First-principles data

TM run on Sc₃AgRh₂Ge₃ (#38) (remark: doubtful: it includes the strain energy of another functional's geometry) finished: formation energy referenced to the P-62m phases of ScRhGe and ScAgGe = 29.66 meV/atom